Computed values

1. bromine-doped 2H-WSe₂ (P63/mmc) at a doping concentration of 2.0×10²¹ cm⁻³ (6.25% of Se sites), neutral dopants periodically arranged in the layered bulk, cell fixed to the undoped r2SCAN+rVV10 one, spin-orbit interaction omitted: r2SCAN on r2SCAN+rVV10 geometries (remark: not checked against measurements; the band is ill-defined at some k-points; the mass is rough, as the band is strongly mixed) band velocity renormalization v/v_undoped at the Fermi surface (corrected for Brillouin-zone folding) 0.84
2. gas-phase proton-transfer reaction Ga(C₂H₅)₃ + HBr → Ga(C₂H₅)₂Br + C₂H₆: r2SCAN-D4//ωB97X-D3(BJ) (remark: the same calculation in ωB97M-V missed its lab check on activation energies) singlet TS enthalpy relative to isolated reactants (T = 298 K) -16.0 kJ mol⁻¹